Calculated properties

Task: estimate the HSE06 (relaxed in HSE06) result for interstitial O in amorphous InGaZnO4 of low density (4.75 g/cm³) (at a site where it rests at charge 0 as a peroxide ion, with O bonded to Ga at 1.89 Å, In at 2.15 Å, and O bonded to Zn at 2.05 Å, In at 2.22 Å) (remark: a learned potential made the glass; not checked against measurements, and a related check on crystals missed; one site in one model; includes a lasting rearrangement of the glass; a lower form of another sort isn't counted).
Answer: trap depth E_c − E_t (0/1−) 0.78 eV, trap depth E_c − E_t (1−/2−) 1.78 eV, acceptor ionization energy (0/1−) 1.85 eV and trap level E_t − E_v (1−/2−) 0.85 eV

Q: What does HISS give for O-site N in amorphous In-Ga mixed oxide ([In]:[Ga] = 3:1) (O site with Ga–O = 1.93 Å and In–O = 2.14, 2.16, 2.27 Å before defect formation) (remark: a learned potential made the glass; not checked against measurements, and a related check on crystals missed; a single hole may be bound too weakly; one site in one model)?
A: The donor ionization energy (1+/0) is 0.55 eV, the trap depth E_c − E_t (0/1−) is 1.47 eV, the trap level E_t − E_v (1+/0) is 2.67 eV and the acceptor ionization energy (0/1−) is 1.75 eV.